Simulation summary

r2SCAN+rVV10 run on SnP2S7 (C2) finished: magnetization M = 0.00 Bohr magnetons per atom
r2SCAN+rVV10 run on TeF2 (Pnn2, #34) finished: magnetization M = 0.00 Bohr magnetons per atom
r2SCAN+rVV10 run on YSc3Te6 (Fdd2, #43) finished: magnetization M = 0.00 Bohr magnetons per atom
r2SCAN run on Ag2Mg2SiO5 (Ibam, #72) finished: magnetization M = 0.00 Bohr magnetons per atom
r2SCAN run on SrAl3B (P4mm, #99) finished: magnetization M = 0.00 Bohr magnetons per atom
r2SCAN+rVV10 run on Nb2SiO7 (P42/mcm) finished: magnetization M = 0.00 Bohr magnetons per atom
r2SCAN+U run on TiO2-II (Pbcn, #60) finished: magnetization M = 0.00 Bohr magnetons per atom
r2SCAN run on Y6CrGe (P21/m, #11) finished: magnetization M = 0.00 Bohr magnetons per atom